Computed values

GGA-PBEsol run on TlPtPO6 [No. 149], lattice parameters set to TlPtAsO6 values finished: density of states within about 0.2 eV of the Fermi level = 0.204 states/eV per atom